Calculations on dibarium silicide (Ba2Si) [Pnma, orthorhombic] with HSE06 yield a computed least direct gap of 0.31 eV.

Calculations on Co21Ir2Pt6 [C2/m, monoclinic] with r2SCAN yield a volume of 12.2 Å³ per atom.